An O atom (of a hydroxyl; neighbours Ga at 1.95 Å (which has 5 O), In at 2.37 Å (4 O), In at 2.39 Å (6 O); H at 0.983 Å; 0.98 Å from the defect) at interstitial H (charge -1; as a hydroxyl; nearest metals Ga at 2.5 Å, In at 2.7 Å, Ga at 2.8 Å, In at 3.1 Å and Ga at 3.3 Å) in amorphous ternary oxide containing indium and gallium in a mole ratio of 1 to 1 was studied in r2SCAN ΔSCF (remark: a learned potential made the glass; it may ionize in a larger cell; metals trap two of the electrons, and in HSE06 such forms are almost never as stable as charge +1; includes a lasting rearrangement of the glass; without the cell's charged background, about 0.2 eV higher per unit of positive charge), where its oxygen 1s core-level binding energy minus its mean value in the film without defects equals 0.52 eV.
The etch step (*N)SiF3 + HF(g) + NH3(g) → *NH + NH3(g) + SiF4(g) (HF breaking the last Si-N back bond, with NH3 as the proton's relay; once the site has reacted with 2 HF; the site also has a dative bond to *NH2) on a-Si3N4 with 4.3 NH2/nm² and 4.3 NH/nm² (at the Si that starts bonded to F at 1.61, F at 1.61, F at 1.63, N at 1.73 and N at 2.15 Å, whose 1.73 Å bond breaks, 1.16 nm² cell) was studied in transition-state theory on r2SCAN+rVV10 (remark: this method missed its lab check on barriers; a higher saddle may lie on the way; its edge-sharing tetrahedra may be unusually reactive; one patch of a glass that a learned potential made; one site of one small amorphous model; the surface is metastable, as it has a lower form), where its decadic logarithm of the barrier-crossing rate constant in s⁻¹ from the adsorbed state at 25 °C equals -5.3, its decadic logarithm of the barrier-crossing rate constant in s⁻¹ from the adsorbed state at 250 °C equals 2.0 and its decadic logarithm of the barrier-crossing rate constant in s⁻¹ from the adsorbed state at 600 °C equals 5.8.
the gas-phase reaction Ga(NEtMe)3 + NH3 → Ga(NH2)(NEtMe)2 + HNEtMe was studied in transition-state theory on PBE0-D3(BJ) (remark: not checked against measurements; the saddle lies below the separated products; the reactants first form a complex; the barrier from the reactants' complex may be much higher), where its log10(k_obs/s⁻¹) under pseudo-first-order conditions, 100 Pa co-reactant, 200 °C equals 3.3, its log10(k_obs/s⁻¹) under pseudo-first-order conditions, 100 Pa co-reactant, 300 °C equals 3.0 and its log10(k_obs/s⁻¹) under pseudo-first-order conditions, 100 Pa co-reactant, 400 °C equals 2.8.
Within DFT-PBEsol, wurtzite AlN with In on 16.7% of the cation sites, with the dopants filling adjacent basal planes in turn (stress-free, Al40In8N48 cell, uniform polarization reversal through the layered hexagonal structure) (remark: not checked against measurements) is found to have an energy barrier for polarization reversal of 288.7 meV per formula unit, an end-point energy difference of the switching path (final minus initial) at fixed dopant arrangement of 0.2 meV per formula unit and a spontaneous polarization Ps (half the switched charge along c) of 131.6 μC/cm².
Within DFT-r2SCAN, Zr on Ga's site at the intrinsic stacking fault on (111) in GaSb (F-43m) (charge +1) is found to have a Q_Bader(Zr), site nearest the fault plane of 1.55 e, a dNN(Zr), site closest to fault plane of 2.81 Å, a Bader charge of Zr far from the fault of 1.55 e and a distance between Zr and its closest neighboring atom, far from the fault of 2.807 Å.
A surface Ta atom (bonded to 5 N, and to O of the adsorbate; 0.7 Å below the adsorbate-free surface's top heavy atom) beside intact adsorbed H2O on bare cubic TaN(100), distorted (coverage 0.65 per nm²) was studied in r2SCAN on r2SCAN+rVV10 geometries (remark: the thin slab distorts; the surface is metastable, as it has a lower form; at best metastable, as a reacted form is lower), where its Bader effective charge of tantalum in the ground state equals 1.83 e and its Q_Bader of Ta (final state, incl. core-hole charge) equals 1.32 e.
wurtzite-type ZnO containing Hf at 2.08% of cation sites and charge-balancing cation vacancies at 2.08% of cation sites (stress-free, one quasi-random Zn46HfO48 cell) was studied in DFT-r2SCAN (remark: not checked against measurements), where its thickness-mode electromechanical coupling coefficient kt² equals 11.1 %.
Within PBE0-D3(BJ)/SMD//B3LYP-D4, the Y–O bond-breaking reaction between HF2⁻ and Y(OH)2(H2O)-OSi(OH)3 (yttrium silicate in the cluster approximation) under aqueous conditions (3 further explicit waters, etchant at 1 mol/L, an alternative to the lowest path found, a path on which the metal first binds the new group) (remark: this method missed its lab check; the metal has fewer neighbors than in many solids, so may react far more easily than its film; the metal may hold too few waters; ωB97M-V's barriers on metals are below measured ones; forms with a further bridge, which can be much lower, were left out) is found to have a Gibbs energy of activation at 25 °C taken as the largest increase from the reactants or any preceding minimum of 36.1 kJ/mol.
MoOCl4 adsorbed on bare C54-TiSi2(001) slab (1.57 nm² cell) was studied in RPBE//r2SCAN+rVV10 (remark: not checked against measurements; a lower, reacted state exists; the slab has a lower form), where its E_ads of the molecule (negative = bound) equals -4.59 eV.
MoOCl4 adsorbed on Si(100)-(2×1), with one Cl on each dimer atom (coverage 0.85 per nm², intact) was studied in r2SCAN+rVV10 (remark: not checked against measurements; the gap nearly closes, so it's sensitive to the cell and method), where its adsorption energy E_ads (negative = exothermic) equals -0.46 eV.
an O vacancy with added 2 F near the interface of amorphous SiO2 on amorphous InGaZnO4 (6.4 Å into the amorphous InGaZnO4 from interface 1) was studied in DFT-HSE06 (remark: one site in one model; shallow levels aren't counted), where its equilibrium charge state over the entire bandgap of amorphous InGaZnO4 equals 0.00 e.
Within DFT-HSE06, a Si dangling bond (three O back bonds) near the SiO2/Si(110) interface (model 2) (3.5 Å into the amorphous SiO2 from interface 1) (remark: one site in one model; shallow levels aren't counted) is found to have a stable charge state at the Si VBM of 1 e and an equilibrium charge state at EF = EC in Si of 0.00 e.
Within ωB97X-D3(BJ), gaseous MoCl5(SMe) (name: pentachloro(methanethiolato)molybdenum) is found to have a zero-point energy of 1.259 eV.
Within B3LYP-D4/C-PCM, Si(NH2)3-H with aqueous solvation (before any attack on the bond shown by the dash) is found to have an interatomic distance r(Si-H) for the bond to the departing group of 1.490 Å.
Randomly distributed substitutional Ru on Si sites in ruthenium monosilicide (RuSi) (Pm-3m) (2.8 per 100 lattice sites, or 6% of the Si sites) was studied in DFT-PBEsol, where its rms displacement u_rms of atoms from their lattice sites equals 0.10 Å and its largest principal strain against the perfect crystal at equal volume (in any cell, uncertain by up to 2 points) equals 0.9 %.
the surface reaction Mo(NH2)F6(ads) + H(ads) → Mo(NH2)F5(ads) + HF(ads) on Mo/N-terminated β-Mo2N(001) was studied in optB88-vdW//rev-vdW-DF2 (remark: this method puts whole depositions too far uphill), where its reaction energy for separately adsorbed reactants and products equals 0.47 eV.
Within HSE06-D3(BJ)//r2SCAN+rVV10, the reaction Cl* + BuSH → SBu* + HCl (BuSH = butanethiol) on (101) face of α-cristobalite (SiO2) bearing 4.9 chlorine atoms per square nanometer (1.63 nm² cell) (remark: not checked against measurements) is found to have a reaction energy from the separated reactants to the adsorbed products of -0.18 eV, an energy of the separated products relative to the separated reactants of 0.16 eV and a product desorption energy of 0.34 eV.
the gas-phase reaction Al(CH3)2Cp → Al(CH3)Cp + CH3 was studied in r2SCAN+rVV10//PBE0-D3(BJ) (remark: not checked against measurements), where its molar reaction enthalpy at 298 K equals 297.1 kJ/mol.
the reaction Mo((CH3)3CN)(N(CH3)2)* → Mo(N(CH3)2)* + (CH3)3CN* on Si-terminated tetragonal MoSi2(112) was studied in RPBE//rev-vdW-DF2 (remark: this method puts whole depositions too far uphill), where its reaction energy for separately adsorbed reactants and products equals 0.27 eV.
An In atom (bonded to 5 O and 1 H; to 6 O without the defect; 1.97 Å from the defect) at an O vacancy holding one H (charge -1; as H on metal; the missing O was bonded to 2 In and 2 Zn; nearest metals Zn at 1.9 Å, Zn at 2.0 Å, In at 2.2 Å, In at 2.4 Å and Zn at 3.3 Å) in amorphous ternary oxide containing indium and zinc in a mole ratio of 1 to 2 was studied in LAK on r2SCAN geometries (remark: such values missed their lab check, which had only other elements; a learned potential made the glass; it may ionize in a larger cell; metals trap two of the electrons, and in HSE06 such forms are almost never as stable as charge +1), where its quadrupole coupling constant C_Q of ¹¹⁵In equals -41 MHz.
F on O's site in wurtzite ZnO (P63mc) (charge +1) was studied in DFT-HSE06, where its smallest eigenvalue of the on-site force-constant matrix of F equals 3.9 eV/Å², its intermediate principal value of the onsite force-constant tensor Φii of the fluorine atom equals 4.4 eV/Å² and its on-site force constant of F along the stiffest direction equals 4.4 eV/Å².
Within transition-state theory on rev-vdW-DF2//r2SCAN+rVV10, the ligand transfer F* + Al(CH3)3 → CH3* + AlF(CH3)2, which hands CH3 to a top Al atom (originally bonded to 5 F) on α-AlF3(11-20) (1.39 nm² cell) (remark: r2SCAN+rVV10 missed its lab check on barriers; a higher saddle may lie on the way; the products lie above the transition state) is found to have a common logarithm of the elementary-step rate constant in s⁻¹ at 150 °C, referenced to the adsorbed state of 10.7, a common logarithm of the elementary-step rate constant in s⁻¹ at 250 °C, referenced to the adsorbed state of 11.2 and a common logarithm of the elementary-step rate constant in s⁻¹ at 350 °C, referenced to the adsorbed state of 11.5.
Within ωB97X-D3(BJ), gaseous Cu(acac)(NCMe) (name: (acetonitrile)(acetylacetonato)copper) is found to have a shortest central atom–ligand distance d(Cu–O) of 1.974 Å, a longest Cu(center)–O(ligand) distance of 1.993 Å, an internuclear separation R(Cu–N) of 1.877 Å, a smallest N–Cu–O valence angle of 130 °, a maximum bond angle θ(N-Cu-O) of 135 ° and a θ(O–Cu–O) of 96 °.
Within scalar-relativistic ωB97M-V, a neutral Br atom interacting with a neutral Y atom in vacuum (lowest electronic state found, relative to the separate atoms) (remark: not checked against measurements) is found to have an energy relative to the separated atoms at R = 0.7 Å of 669.7 eV, an energy relative to the separated atoms at R = 0.8 Å of 416.7 eV, an energy relative to the separated atoms at R = 0.9 Å of 272.2 eV, an energy relative to the separated atoms at R = 1 Å of 182.0 eV, an energy relative to the separated atoms at R = 1.1 Å of 123.1 eV and an energy relative to the separated atoms at R = 1.2 Å of 83.61 eV.